Computed values

When Sn_Zr (next to 2 N and 2 O) in N3O2Zr8 (C2/m) (1-in-16 replacement) is calculated with WC (remark: doubtful: it includes the strain energy of another functional's geometry), the substitution energy is 2.43 eV.
We ran r2SCAN meta-GGA on the (100) face of CeNiSb2 (P4/nmm) (13.0 Å slab) and found that its work function is 3.97 eV.
When the (001) surface of ScPd4Au5 (P-1) (6.1 Å film) is calculated with r2SCAN meta-GGA, the density of states within about 0.2 eV of the Fermi level is 0.302 states/eV per atom.
We ran vdW-DF-cx on the (001) surface of ScTiSi (P4/nmm) (14.3 Å film) and found that its work function is 2.64 eV.
We ran HSE06 hybrid DFT on the (11-20) face of Al2O6PbZr (P-3m1) (6.9 Å slab) and found that its mean distance to the nearest neighbour is 1.886 Å, its distance between the film's outermost nuclei is 5.442 Å and its shortest distance between two atoms is 1.691 Å.
We ran r2SCAN meta-GGA on the (11-20) face of CuH6IrK2 (P-3m1) (5.6 Å slab) and found that its electron affinity is 1.22 eV.
We ran optB86b-vdW on Co6NbTi (Fm-3m) and found that its density of states within about 0.4 eV of the Fermi level is 1.245 states/eV per atom.
When the (100) surface of CsRb4Br5 (Immm) (9.8 Å film) is calculated with HSE12s, the electron affinity is 1.43 eV.